First-principles data

When the second intermediate in the aqueous cleavage of the Ge-Ge bond of Ge(GeH3)(OH)2-GeH3 (a cluster model of germanium) by water (4 further explicit waters, in pure water, associative path; at this point: with the bond broken and a new group on the center) is calculated with ωB97M-V/SMD//B3LYP-D4, the intrinsic atomic orbital partial charge on the central germanium atom is 1.34 e and the q_IAO(leaving Ge) is -0.39 e.
When Ge(SiH3)3-SiH3 (SiGe cluster model), second transition state of Ge-Si bond cleavage by OH⁻ with N(CH3)4⁺ in aqueous solution (3 further explicit waters, etchant at 1 mol/L, its parts already together, direct path with no adduct; at this point: H transfer) is calculated with ωB97M-V/SMD//B3LYP-D4, the intrinsic atomic orbital partial charge on the central germanium atom is 0.31 e and the q_IAO(leaving Si) is 0.03 e.